{"compound": "bcc Fe", "system": "(110)-oriented surface, film thickness 4.0 Å", "method": "DFT-PBE", "magnetic moment per atom [μB/atom]": 2.64}